DFT results

Formula	Space group	Case	Method	Remark	Result	measured
boric oxide-I	-	uniaxial ε_[0001] = +3%, ε_⊥ = 0	DFT-r2SCAN	-	effective mass of electrons 1.56 m_0	-
NaNbTe2	P-6m2	-	HISS+SOC	without LO-TO splitting	top zone-centre optical mode 278 1/cm	-
ReNb₈	No. 139	-	GAM	-	volume 18 Å³ per atom	-
NiAuF₆	No. 143	-	r2SCAN+rVV10	-	volume 12 Å³ per atom	-
CuAg₇	No. 12	-	DFT-PBEsol	-	volume 16 Å³ per atom	-
InAgNiMg	No. 111	-	MACE-MPA-0 (machine-learned potential)	-	lowest ω_opt(Γ) (< 0 if imaginary) 38.91 1/cm	-
WAsS₅	No. 15	using the WPS₅ cell parameters	DFT-r2SCAN	-	near-Fermi-level density of states (DOS, window half-width ≈ 0.4 eV) 0.377 states/eV per atom	-
tetragonal BIT	-	pressure: 2.5 GPa	r2SCAN0	-	theoretical VBM–CBM gap 4.1 eV	Bi4Ti3O12 (phase not stated) at ambient pressure: band gap 3.1 eV
T′-lanthanum copper oxide	-	-	MS2	-	theoretical VBM–CBM gap 0.0 eV	-
Al₃N₂As	No. 155	-	rVV10	-	theoretical lowest direct bandgap 1.661 eV	-
RhTa	No. 11	-	DFT-HSE06	-	volume 16 Å³ per atom	-
Na2SiSe3	P21/c	on the lattice of Ag2SiSe3	HSEsol	-	theoretical VBM–CBM gap 3.2 eV	-
Cu₄PdAg₃Hf₄	No. 25	-	PET-MAD-S 1.6 (machine-learned potential)	-	volume 17 Å³ per atom	-
Sr2Cu2HfSe5	C2/m	-	PET-OMat-S (machine-learned potential)	without LO-TO splitting	top zone-centre optical mode 200 1/cm	-
rock-salt YN	Fm-3m	+1% uniaxial strain along [001]	DFT-HSE06	-	density 5.842 g cm⁻³; average nearest-neighbor distance 2.436 Å; d_min(Y–first shell) 2.436 Å; largest Y–ligand distance in the first coordination shell 2.465 Å; mean strain normal to the load axis -0.208 %	unstrained YN (Fm-3m): density 5.9 g/cm³
AlV₂	No. 140	-	AM05	doubtful	volume 14 Å³ per atom	-